DFT results

## Si DB (N_3 back-bonds) with added H, Si₃N₄ on polar Al₀.₂₅Ga₀.₇₅N, near-interface, interface 2, Al₀.₂₅Ga₀.₇₅N (000-1) (N face)/amorphous Si₃N₄, d = 1.0 Å into the Si₃N₄
DFT-r2SCAN results
remark: one site in one model; a lower structure may be missing; not checked against measurements
binding energy (positive if bound) relative to interstitial H 5.7 Å into the amorphous Si3N4 (Fermi level at mid-gap of Al0.25Ga0.75N): 0.29 eV